Computed values

When LaY$_{3}$Ni$_{14}$ (space group R3m, rhombohedral) is calculated with r2SCAN+rVV10, the net magnetic moment μ is 0.20 μB/atom.
We ran HISS on a film with its surfaces parallel to the (11-20) planes of GdCuO$_{2}$ (roughly 7 angstroms thick, using the ordered phase's crystallographic axes) and found that its net magnetic moment μ is 1.75 μB/atom.
When Re8CrFeSi6 (space group I-42m) is calculated with revTPSS, the net magnetic moment μ is 0.16 μB/atom.
When a (110) film of Zr4N (about 11 Å thick, with Ti for the outermost Zr) is calculated with HSEsol, the net magnetic moment μ is 0.34 μB/atom.
We ran DFT (r2SCAN) on Co₃GaAlIn₂ (space group C2/m, No. 12) and found that its net magnetic moment μ is 0.21 μB/atom.
We ran hybrid DFT (HSE06) on the (0001) face of VPd$_{3}$ (space group P6$_{3}$/mmc, hexagonal) (6.6 Å slab) (remark: doubtful: the cells may be in different spin or electronic states, so their differences needn't come from the stated change) and found that its net magnetic moment μ is 0.52 μB/atom.
When MgMnZn$_{6}$ (space group Amm2, orthorhombic) is calculated with DFT-PBEsol, the net magnetic moment μ is 0.34 μB/atom.
When the (100) surface of ZrV2B2 (space group I4/mmm) (5.1 Å film) is calculated with mBEEF (remark: doubtful), the net magnetic moment μ is 0.45 μB/atom.
When Ba$_{2}$SrFe$_{2}$PbO$_{9}$ (space group P-3m1, trigonal) is calculated with BLYP, the net magnetic moment μ is 0.52 μB/atom.
When Mn$_{2}$CoO$_{6}$ (space group P-31m, trigonal) is calculated with r2SCAN+D3(BJ), the net magnetic moment μ is 0.78 μB/atom.
When FeTi$_{2}$Si$_{2}$ (space group P4/mbm, tetragonal) is calculated with DFT (LDA), the net magnetic moment μ is 0.33 μB/atom.
When ScCoPdAl (space group F-43m) is calculated with mBEEF, the net magnetic moment μ is 0.25 μB/atom.
When MgCoO$_{3}$ (space group R-3, rhombohedral) is calculated with vdW-DF, the net magnetic moment μ is 0.20 μB/atom.
We ran mBEEF on a film with its surfaces parallel to the (110) planes of Sr$_{2}$Ir (~8 Å thick, outermost Ir replaced by Co) and found that its net magnetic moment μ is 0.40 μB/atom.
When nickel pyrovanadate (space group C2/m, monoclinic) is calculated with PBEsol+U, the net magnetic moment μ is 0.36 μB/atom.
When cobalt pyrophosphate (space group C2/m, monoclinic) is calculated with DFT-PBEsol, the net magnetic moment μ is 0.55 μB/atom.
We ran HSE12s on NaCl-type plutonium monophosphide and found that its net magnetic moment μ is 2.49 μB/atom. In experiments on it, the saturation moment per atom is 0.25 μB (NaCl type, approximate).
We ran DFT-PBEsol on the (110) surface of ZrTi2V2N5 (space group I4/mmm) (6.4 Å film) and found that its net magnetic moment μ is 0.12 μB/atom.
We ran DFT (r2SCAN) on the (110) surface of MnCu3Al4 (space group P4/mmm) (4.1 Å film) and found that its net magnetic moment μ is 0.50 μB/atom.
We ran LDA+U on CuAlF$_{6}$ (space group R-3, rhombohedral) and found that its net magnetic moment μ is 0.25 μB/atom.
When the (110) surface of ZrNb4Mn5 (space group P4/mmm) (6.5 Å film) is calculated with hybrid DFT (HSE06), the net magnetic moment μ is 0.82 μB/atom.
When the (11-20) face of NiAgCu$_{4}$ (space group P-3m1, trigonal) (7.8 Å slab) is calculated with HISS, the net magnetic moment μ is 0.16 μB/atom.
When Sr$_{3}$LaRuZnO$_{8}$ (space group Amm2, orthorhombic) is calculated with DFT-PBEsol, the net magnetic moment μ is 0.21 μB/atom.
When the (0001) face of MgMn$_{2}$F$_{6}$ (space group R-3, rhombohedral) (15.2 Å slab) is calculated with DFT-PBEsol, the net magnetic moment μ is 1.11 μB/atom.